Calculated properties

gas-phase dissociative electron attachment e⁻ + NEt2 → NEt⁻ + C2H5, parent molecule: diethylaminyl radical | ωB97M-V//ωB97X-D3(BJ) (remark: not checked against measurements) | minimum energy thermochemically required for the reaction at 0 K: 2.92 eV
gaseous SnCl(OH)⁻, doublet, anion of: chloro(hydroxo)tin | ωB97X-D3(BJ) | harmonic vibrational frequency of mode 1 of 6 (ascending order): 148 cm⁻¹ | harmonic vibrational frequency of mode 2 of 6 (ascending order): 195 cm⁻¹ | harmonic vibrational frequency of mode 3 of 6 (ascending order): 256 cm⁻¹ | harmonic vibrational frequency of mode 4 of 6 (ascending order): 510 cm⁻¹ | harmonic vibrational frequency of mode 5 of 6 (ascending order): 780 cm⁻¹ | harmonic vibrational frequency of mode 6 of 6 (ascending order): 3877 cm⁻¹
a-Al2O3 with a surface OH coverage of 7.2 per nm², reaction O-H* + Mo(NMe2)4 → O-Mo(NMe2)3* + HNMe2 (Mo(NMe2)4 = tetrakis(dimethylamido)molybdenum) at a full inhibitor layer of acetylacetone (enol) (bound by Hacac + OH* → C5H7O2* + H2O; 3.6 per nm²), less one molecule per cell,, 1.11 nm² surface unit cell, gas-phase pressure of 10 Pa | transition-state theory on r²SCAN+rVV10 (remark: not checked against measurements; one patch of a glass that a learned potential made; the slab has a lower form; with estimated vibrations) | log10 of net reaction events per site per second at 150 °C, disregarding competing reactions: -18.3 | log10 of net reaction events per site per second at 250 °C, disregarding competing reactions: -15.9 | log10 of net reaction events per site per second at 350 °C, disregarding competing reactions: -14.2
gaseous WO2H2, name: dihydridodioxotungsten | ωB97X-D3(BJ) | Hirshfeld partial charge on tungsten: 0.78 e | net charge on each O atom from Hirshfeld population analysis: -0.30 e | net charge on each H atom from Hirshfeld population analysis: -0.09 e
clean W(110), reaction MoCl5 → MoCl4* + Cl* at a full inhibitor layer of 1,3-diisopropylimidazol-2-ylidene (bound by IiPr → C9H15N2* + ½ H2; 1.3 per nm²), 1.48 nm² of surface per supercell | optB88-vdW//r²SCAN+rVV10 (remark: not checked against measurements; other bonds change too; the inhibitors move aside, over an unknown barrier) | reaction energy before product desorption, relative to the separated reactants: -6.02 eV
polar orthorhombic (Pca21) Hf0.5Zr0.5O2 with N on 3.12% of the anion sites and compensating vacancies on 1.56% of the O sites, stress-free, one quasi-random Hf16Zr16O61N2 cell | HSE06 hybrid DFT (remark: not checked against measurements) | one third of the trace of the optical dielectric tensor: 4.62
O vacancy with 2 of its neighboring O swapped for 2 N, near the a-SiO2/a-InGaZnO4 interface, in the amorphous InGaZnO4, 0.8 Å away from interface 1 | TASK (remark: one site in one model; includes a wider rearrangement of the stack; an unsure charge correction; the same calculation in HSE06 missed its lab check) | +4/0 trap level above the valence band edge of amorphous InGaZnO4: 1.02 eV
perovskite SrTiO3 with 1 Sr replaced by Ba in a supercell of 4 formula units, (001) film clamped to the lattice of LaNiO3, space group Cmm2, pseudocubic axes a ≤ b | PBEsol on r²SCAN+rVV10 geometries (remark: this method missed its lab check; for one orientation of the dopants) | a-axis high-frequency permittivity ε_∞: 6.18 | high-frequency dielectric constant along b: 6.12 | high-frequency dielectric constant along c: 5.33
reaction CH4* → CH3* + H* on Al-terminated θ-CuAl2(001) precovered with 8.2 CH3 per nm², slab area 1.46 × 10⁻¹⁴ cm² per cell | optB88-vdW//rev-vdW-DF2 (remark: the same calculation in rev-vdW-DF2 missed its lab check on clean surfaces' barriers; the surface itself rearranges) | E_a from the adsorbed reactant: 2.64 eV | E_TS relative to the gas-phase reactant: 2.46 eV | coverage-induced shift of the transition-state energy from its clean-surface value, both relative to the gas phase: 1.13 eV
O-terminated TiN(111) (1 ML of O on the sites of the next N layer, with H on one third of the O atoms), surface Ti atom (bonded to 3 O, and to 2 F of the adsorbate; 1.0 Å above the adsorbate-free surface's top heavy atom) beside reacted XeF2 (split into Xe (with no bond to the surface) and 2 × F (on Ti)), coverage = 1.08/nm2 | r²SCAN on r²SCAN+rVV10 geometries (remark: an idealized termination; other products may be lower) | Q_Bader of Ti (ground state): 2.32 e | final-state Bader charge of Ti, including the core-hole charge: 1.96 e
a regular O atom near the interface of amorphous Al2O3 on amorphous InGa3Zn2O8, 0.7 Å into the amorphous Al2O3 from interface 1, total charge +1, reaction: O-H → H on another O, sought towards the channel's middle | HSE06 hybrid DFT (remark: one path at one site in one model; the reactants have a lower arrangement; not checked against measurements) | barrier for the forward reaction: 0.39 eV | energy change of the reaction (products minus reactants): -1.23 eV
separation of gas-phase Cu(PH3) into neutral Cu and PH3 fragments | r²SCAN-D4//ωB97X-D3(BJ) (remark: not checked against measurements) | 0 K bond dissociation energy: 0.76 eV
(2×2) oxygen-covered Ru(0001) surface at 1/4 monolayer coverage in hcp sites, reaction Pt(MeCp)Me3 → Pt(MeCp)Me2* + Me* (dissociative adsorption), slab model with a 1.01 nm² lateral cell | transition-state theory on r²SCAN+rVV10 (remark: this method missed its lab check on barriers; a higher saddle may lie on the way) | log10(k/s⁻¹) from the adsorbed state at 100 °C: 6.6 | log10(k/s⁻¹) from the adsorbed state at 200 °C: 7.9 | log10(k/s⁻¹) from the adsorbed state at 300 °C: 8.8 | log10(k/s⁻¹) from the adsorbed state at 400 °C: 9.4
surface dissociation step CCCC(ad) → 2 C2(ad) on CoAl(110), Al/Co termination | rev-vdW-DF2 (remark: this method missed its lab check) | E_a from the adsorbed reactant: 1.62 eV
CH2CNH adsorbed on Si-terminated CoSi2(111) | RPBE//rev-vdW-DF2 (remark: the same calculation in rev-vdW-DF2 missed its lab check) | energy of adsorption (negative = exothermic): -1.35 eV | formation energy relative to CH4(g), NH3(g) and H2(g): 3.07 eV
cobalt monosilicide (CoSi) (P2_13), free-standing wire, 1.21 nm across and running along [100],, 48 atoms/cell, cell formula Co24Si24, 300 K, I ∥ wire axis | PBEsol on rescaled r²SCAN geometries (remark: not checked against measurements; functionals differ widely on its moments; the k-mesh may miscount a channel) | ballistic Landauer conductance at μ − E_F = -0.2 eV: 3.19 G₀ | ballistic Landauer conductance at μ − E_F = -0.1 eV: 3.33 G₀ | ballistic Landauer conductance at μ − E_F = +0.1 eV: 3.43 G₀ | ballistic Landauer conductance at μ − E_F = +0.2 eV: 2.79 G₀
B(OiPr)3 adsorbed on bare Cu(111), intact molecule, surface coverage 0.67 nm^-2 | r²SCAN+rVV10 | shortest H_ads–Cu_surf bond distance: 2.29 Å | largest adsorption-induced change in C-H bond length: 0.010 Å
aqueous cleavage of the Si-O bond of Si(OPO(OH)2)(OSiH3)2-OSiH3 (a cluster model of SiO2) by HF, 3 additional explicit water molecules, 1 M etchant, associative mechanism | ωB97M-V/SMD//B3LYP-D4 (remark: this method missed its lab check) | Gibbs free energy barrier at 25 °C (largest rise from the reactants or any preceding minimum): 34.0 kJ/mol | log10 of the Eyring rate constant per bond (s⁻¹) at 25 °C and 1 M etchant: 6.8 | Eyring log(k_2/M⁻¹ s⁻¹) per bond at 25 °C and infinite dilution: 7.3
the reaction Zr(N(CH3)2)2* → Zr(N(CH3)2)* + N(CH3)2* on Si-terminated ZrSi2(021) (axes c < a < b) | rev-vdW-DF2 (remark: this method puts whole depositions too far uphill) | reaction energy with each species adsorbed separately: -0.43 eV
added carbon atom in amorphous Ti42Si8N50, highest transition state along the easiest infinite diffusion path in a single cell, Ti neighbor distances 1.99/2.01/2.13 Å | r2SCAN meta-GGA (remark: a learned potential made the glass) | QTAIM charge on C: -1.38 e | estimated carbon partial volume v_C: -0.1 Å3 | maximum host-atom displacement (N atom): 1.54 Å
H/Si(100)-(2×1) with H-Si-Si-H dimers, etch step (*Si)2SiBr2 + HBr(g) → (*Si)SiBr3 + *SiH (HBr breaking the Si-Si back bond; once the site has reacted with 1 HBr), simulation box with 1.18 nm² in-plane area | HSE06-D3(BJ)//r²SCAN+rVV10 (remark: r2SCAN+rVV10 missed its lab check on barriers) | activation barrier relative to the adsorbed reactants: 1.46 eV | TS energy relative to isolated reactants: 1.22 eV | activation energy of the reverse reaction: 1.72 eV
Ta (Im-3m), dissolved Si | PBEsol on r²SCAN geometries (remark: the same calculation in r2SCAN missed its lab check on differences between solutes) | Q_vac (equilibrium, from the most stable site): 3.61 eV
(101)-oriented alpha-cristobalite SiO2 with a silanol number of 4.9 OH/nm2 (all single silanols), reaction O-WF5* + H → O-WF4* + HF (ligand's removal by a hydrogen atom; following O-H* + WF6 → O-WF5* + HF; the grafted W is bonded to one O of the surface), simulation box cross-sectional area: 1.63 nm2 | r²SCAN+rVV10 | ΔE_ZPE for the forward barrier from the adsorbed state: 0.01 eV | ΔE_ZPE of the TS, referenced to infinitely separated reactants: 0.03 eV | zero-point vibrational energy (ZPVE) correction to the energy of reaction, from separated reactants to separated products: 0.16 eV
wurtzite-structure Al0.67Sc0.33N with 33.3% of its cation sites occupied by Ga, σ = 0, Sc16Al16Ga16N48 SQS (one configuration), lowest path found for P reversal of 48 f.u., no constraint on the path | DFT-LDA (remark: not checked against measurements) | ferroelectric switching barrier: 70.5 meV per formula unit